Computed values

r2SCAN on HSE06 geometries predicts that a vacancy of Si in α-quartz SiO2 in P3221 (charge -1, spin 1/2, about C1 symmetry, nucleus: Si with 4 O at 1.61 to 1.64 Å, 1.64 Å from the atom with the most spin) (remark: this charge is never the stable one) has a net spin on the atom (in its Voronoi cell) of -0.003 electrons. PBEsol on HSE06 geometries gives the zinc–hydrogen complex (Zn_{Si}–H_{i}) in diamond cubic Si (charge 0, spin 1/2, about C1 symmetry, nucleus: Si with 4 Si at 2.36 to 2.37 Å, 6.01 Å from the atom with the most spin) (remark: probably depends on the cell's size) a net spin on the atom (in its Voronoi cell) of 0.027 electrons. DD-PBE0 on HSE06 geometries gives the boron–oxygen complex (B_{C}–O_{i}) in 4H-SiC (4H polytype, charge 0, spin 1/2, on the hexagonal site of C, about Cs symmetry, nucleus: Si with 1 O at 1.63 Å and 3 C at 1.85 Å, 2.68 Å from the atom with the most spin) (remark: this charge is never the stable one) a net spin on the atom (in its Voronoi cell) of 0.018 electrons. PBEsol on HSE06 geometries predicts that the boron–carbon complex (BSi–CSi) in beta-Si3N4 in P63/m, no. 176 (charge 0, spin 1/2, about C1 symmetry, nucleus: Si with 4 N at 1.72 to 1.73 Å, 1.72 Å from the atom with the most spin, the lower in isotropic coupling's size of 2 such) has a net spin on the atom (in its Voronoi cell) of 0.011 electrons. DD-PBE0 on HSE06 geometries gives Sn on Hf's site next to a vacancy of O in monoclinic HfO2 in P21/c (charge -1, spin 1/2, on the O site with 3 Hf at a mean 2.08 Å, about C1 symmetry, nucleus: Hf with 6 O at 2.03 to 2.24 Å, 3.0 Å from the atom with the most spin) a net spin on the atom (in its Voronoi cell) of 0.128 electrons. r2SCAN on HSE06 geometries predicts that a hafnium vacancy (VHf) in HfSiO4 in I41/amd, no. 141 (charge -1, spin 1/2, about C1 symmetry, nucleus: Si with 4 O at 1.63 Å, 3.45 Å from the atom with the most spin) (remark: this charge is never the stable one) has a net spin on the atom (in its Voronoi cell) of 0.000 electrons. DD-PBE0 on HSE06 geometries predicts that a nitrogen-on-silicon substitution (NSi) in zinc-blende SiGe in F-43m, no. 216 (an ordered alloy, charge 0, spin 1/2, about Td symmetry, nucleus: Ge with 4 Si at 2.40 to 2.43 Å, 4.1 Å from the atom with the most spin, mean of 12 alike) has a net spin on the atom (in its Voronoi cell) of 0.012 electrons. DD-PBE0 on HSE06 geometries predicts that a native germanium interstitial (Ge_{i}) in diamond-cubic Ge in Fd-3m, no. 227 (at the measured lattice, charge +1, spin 1/2, about Cs symmetry, nucleus: Ge with 5 Ge at 2.41 to 2.82 Å, 5.13 Å from the atom with the most spin) (remark: this charge is never the stable one) has a net spin on the atom (in its Voronoi cell) of 0.042 electrons. DD-PBE0 on HSE06 geometries gives a native gallium interstitial (Ga_{i}) in zinc-blende GaP (charge +2, spin 1/2, about Td symmetry, nucleus: P with 5 Ga at 2.41 to 2.46 Å, 2.41 Å from the atom with the most spin, mean of 4 alike) a net spin on the atom (in its Voronoi cell) of 0.040 electrons. r2SCAN on HSE06 geometries predicts that a vacancy of O next to a vacancy of O in hexagonal La2O3 in P-3m1 (charge -3, spin 3/2, on the O site with 4 La at a mean 2.39 Å and the O site with 4 La at a mean 2.39 Å, about C2h symmetry, nucleus: La with 5 O at 2.40 to 2.90 Å, with the most spin, mean of 2 alike) (remark: the ground state is unsure) has a net spin on the atom (in its Voronoi cell) of 0.585 electrons. DD-PBE0 on HSE06 geometries gives interstitial F next to interstitial H in monoclinic ZrO2 in P21/c (charge -1, spin 1/2, about C1 symmetry, nucleus: Zr with 7 O at 2.08 to 2.27 Å, 3.24 Å from the atom with the most spin) (remark: this charge is never the stable one) a net spin on the atom (in its Voronoi cell) of 0.140 electrons. HSE06 hybrid DFT predicts that La on Hf's site in HfZrO4 in Pc (polar orthorhombic phase, Hf and Zr in alternate (001) planes, charge +1, spin 1, about C1 symmetry, nucleus: Hf with 7 O at 2.02 to 2.25 Å, 7.2 Å from the atom with the most spin) (remark: a lower, rearranged state exists; the defect's images may have set the spin's place) has a net spin on the atom (in its Voronoi cell) of -0.012 electrons, a net s spin on the atom (in its PAW sphere) of -0.001 electrons and a net d spin on the atom (in its PAW sphere) of -0.012 electrons. PBEsol on HSE06 geometries predicts that the oxygen–hydrogen complex (O_{N}–H_{i}) in Si2N2O in Cmc21, no. 36 (charge -1, spin 1/2, about C1 symmetry, nucleus: Si with 1 O at 1.63 Å and 3 N at 1.73 Å, 4.99 Å from the atom with the most spin) (remark: this charge is never the stable one) has a net spin on the atom (in its Voronoi cell) of 0.011 electrons.